Simulation summary

When monoclinic NaNi₂P₂O₈ [P2₁/c] is calculated with PBE+U, the largest single-site spin moment (m_max) is 1.760 μ_B.
When cubic lanthanum hexaboride (LaB₆) [Pm3̄m] (-1.5% uniaxial strain along [001]) is calculated with DFT-PBEsol, the mean density of states in a window of roughly ±0.2 eV centred on EF is 0.124 states/eV per atom, the energy relative to the unstrained structure is 3.525 meV atom⁻¹ and the uniaxial stress (tension positive) is -7.545 GPa.
When monoclinic MoNbTi₂O₈ [C2/m] (at 8 GPa) is calculated with optB88-vdW, the mean density of states in a window of roughly ±0.4 eV centred on EF is 0.420 states/eV per atom, the near-EF spin polarization is 21.13 % and the largest single-site spin moment (m_max) is 1.147 μ_B.
We ran rSCAN on a 2D sheet of CdSeMoO₆ (-1.5% biaxial strain in its plane) (remark: doubtful) and found that its hole conductivity effective mass (directional harmonic mean) is 2.625 m₀.
We ran DFT-PBEsol on tetragonal BaSnZr₂O₆ [P4/mmm] and found that its calculated density is 6.183 g/cm³, its mean distance to the closest neighbouring atom is 2.244 Å, its cell parameter a is 4.157 Å, its length of lattice vector c is 8.308 Å and its ⟨dNN⟩ (Ba site, 12-fold coordination) is 2.945 Å.
When trigonal Nb₂CN [P3m1] (+3% biaxial strain in the (0001) plane, other dimensions held) is calculated with DFT-PBEsol (remark: doubtful), the mean Fermi speed is 3.375 10⁵ m/s and the energy relative to the unstrained structure is 28.18 meV atom⁻¹.
We ran PW91 on TiNbN2 [P3m1] and found that its mean density of states in a window of roughly ±0.2 eV centred on EF is 0.708 states/eV per atom and its mean Fermi speed is 2.817 10⁵ m/s.
When rhombohedral NaLiTa₂O₆ [R32] is calculated with SevenNet-l3i5 (machine-learned potential), the cell volume per atom is 12 A^3/atom.